First-principles data

According to r²SCAN, SrCr2P2 in I4/mmm has a color coordinate L* of 65, an a* (CIELAB colour) of -4, a CIE b* of 4 and a CIELAB chroma C* of 6.
According to r²SCAN, tetragonal ZnNi6Mo in P4/mmm, no. 123 has a color coordinate L* of 86, an a* (CIELAB colour) of 0.00, a CIE b* of 1 and a CIELAB chroma C* of 1.
At the r²SCAN level, cubic Ag6Ca12Sr in Im-3, no. 204 shows a color coordinate L* of 87, an a* (CIELAB colour) of 0.00, a CIE b* of 7 and a CIELAB chroma C* of 7.
At the r²SCAN level, VCr2B2 in P4/mbm shows a color coordinate L* of 79, an a* (CIELAB colour) of 2, a CIE b* of 1 and a CIELAB chroma C* of 2.
At the r²SCAN level, tetragonal ZnZr7 in P4/mmm, no. 123 shows a color coordinate L* of 82, an a* (CIELAB colour) of 2, a CIE b* of 6 and a CIELAB chroma C* of 6.
According to r²SCAN, Mn7GeN2 in P4/mmm has a color coordinate L* of 74, an a* (CIELAB colour) of 1, a CIE b* of 4 and a CIELAB chroma C* of 5.
According to r²SCAN, rock-salt ZrN in Fm-3m, no. 225 has a color coordinate L* of 97, an a* (CIELAB colour) of -2, a CIE b* of 9 and a CIELAB chroma C* of 9.
At the r²SCAN level, tetragonal AlHf4P in P4/mcc, no. 124 shows a color coordinate L* of 77, an a* (CIELAB colour) of 0.00, a CIE b* of 2 and a CIELAB chroma C* of 2.
At the r²SCAN level, orthorhombic In3HgNa2 in Pmm2, no. 25 shows a color coordinate L* of 91, an a* (CIELAB colour) of -2, a CIE b* of 12 and a CIELAB chroma C* of 12.
According to r²SCAN, tetragonal Mo4WV4 in I4/mmm, no. 139 has a color coordinate L* of 82, an a* (CIELAB colour) of -1, a CIE b* of 1 and a CIELAB chroma C* of 2.
At the r²SCAN level, monoclinic GaIn3Pt2Sc2 in Cm, no. 8 shows a color coordinate L* of 77, an a* (CIELAB colour) of 2, a CIE b* of 1 and a CIELAB chroma C* of 2.
According to r²SCAN, Mg3Rh4Al in P4/mmm has a color coordinate L* of 79, an a* (CIELAB colour) of 1, a CIE b* of 3 and a CIELAB chroma C* of 4.
According to r²SCAN, tetragonal InAu2Ca2 in P4/mbm, no. 127 has a color coordinate L* of 81, an a* (CIELAB colour) of 2, a CIE b* of 4 and a CIELAB chroma C* of 4.
At the r²SCAN level, cubic AlCr4Ti in F-43m, no. 216 shows a color coordinate L* of 85, an a* (CIELAB colour) of -5, a CIE b* of 7 and a CIELAB chroma C* of 8.
According to r²SCAN, Sc6Ag5Sn in Immm has a color coordinate L* of 69, an a* (CIELAB colour) of 4, a CIE b* of 0.00 and a CIELAB chroma C* of 4.
At the r²SCAN level, SrPd3Te in I4mm shows a color coordinate L* of 74, an a* (CIELAB colour) of -2, a CIE b* of 4 and a CIELAB chroma C* of 4.
According to r²SCAN, monoclinic AlAgTa in P21/m, no. 11 has a color coordinate L* of 78, an a* (CIELAB colour) of -3, a CIE b* of 4 and a CIELAB chroma C* of 5.
According to r²SCAN, tetragonal Al4ZnNi5 in P4/mmm, no. 123 has a color coordinate L* of 69, an a* (CIELAB colour) of 7, a CIE b* of -4 and a CIELAB chroma C* of 8.
At the r²SCAN level, orthorhombic MoNbB in Cmcm, no. 63 shows a color coordinate L* of 79, an a* (CIELAB colour) of 0.00, a CIE b* of 3 and a CIELAB chroma C* of 3.
According to r²SCAN, hexagonal InRhPr in P-62m, no. 189 has a color coordinate L* of 77, an a* (CIELAB colour) of -2, a CIE b* of -5 and a CIELAB chroma C* of 5.
At the r²SCAN level, monoclinic Au6PdMg2 in C2/m, no. 12 shows a color coordinate L* of 85, an a* (CIELAB colour) of 1, a CIE b* of 13 and a CIELAB chroma C* of 13.
At the r²SCAN level, Y6P5Te in C2/m shows a color coordinate L* of 66, an a* (CIELAB colour) of -1, a CIE b* of 0.00 and a CIELAB chroma C* of 1.
According to r²SCAN, tetragonal IrRhNbTa in I-4m2, no. 119 has a color coordinate L* of 80, an a* (CIELAB colour) of -2, a CIE b* of -4 and a CIELAB chroma C* of 4.
According to r2SCAN+rVV10, tetragonal BiMgBaSb in I4/mmm, no. 139 has a color coordinate L* of 57, an a* (CIELAB colour) of -2, a CIE b* of -12 and a CIELAB chroma C* of 12.